Calculated properties

| compound | space group | functional | remark | ΔH_mix relative to ZrNb3O6 (R-3) and ZrTa3O6 (R-3) [meV atom⁻¹] |
|---|---|---|---|---|
| Zr2Ta3Nb3O12 | P1 | HSE06 | doubtful: it includes the strain energy of another functional's geometry | -4.564 |